Calculated properties

PBEsol run on rhombohedral SbInNi2O6 (space group R3, No. 146) (remark: not the ground state) finished: E_f = -1.23 eV per atom
PBEsol+D3(BJ) run on SnCa2Se6O, free-standing 2D crystal (remark: doubtful: it includes the strain energy of another functional's geometry) finished: E_f = -0.53 eV per atom
r2SCAN run on tetragonal Mn2Ba2OSe2F2 (space group I4/mmm, No. 139), FM spin arrangement (remark: doubtful: it includes the strain energy of another functional's geometry) finished: E_f = -2.57 eV per atom
LDA run on monoclinic Al2In4N3As3 (space group Cm, No. 8) finished: E_f = -0.23 eV per atom